WSi2 (space group I4/mmm), Nb migration by the interstitial mechanism / RPBE on r2SCAN geometries (remark: not checked against measurements; may not be converged with the cell's size) / solution energy at the highest saddle point, relative to bulk Nb 9.13 eV
tungsten (space group Pm-3n, no. 223), interstitial Rh diffusion / RPBE on r2SCAN geometries (remark: not checked against measurements) / solution energy at the highest saddle point, relative to bulk Rh 6.77 eV
Ti (space group P63/mmc), Ru migration by the interstitial mechanism / optB86b-vdW on r2SCAN geometries (remark: not checked against measurements) / solution energy at the highest saddle point, relative to bulk Ru 1.15 eV
niobium (space group Im-3m, no. 229), interstitial Ir diffusion / r2SCAN (remark: not checked against measurements) / solution energy at the highest saddle point, relative to bulk Ir 1.75 eV
Ta (space group Im-3m), Fe migration by the interstitial mechanism / optB86b-vdW on r2SCAN geometries (remark: not checked against measurements) / solution energy at the highest saddle point, relative to bulk Fe 2.85 eV
titanium diboride (space group P6/mmm, no. 191), interstitial Mn diffusion / r2SCAN (remark: not checked against measurements; may not be converged with the cell's size) / solution energy at the highest saddle point, relative to bulk Mn 9.16 eV
molybdenum disilicide (space group I4/mmm, no. 139), interstitial Cd diffusion / RPBE on r2SCAN geometries (remark: not checked against measurements; may not be converged with the cell's size; a lower, disordered structure isn't counted) / solution energy at the highest saddle point, relative to bulk Cd 8.25 eV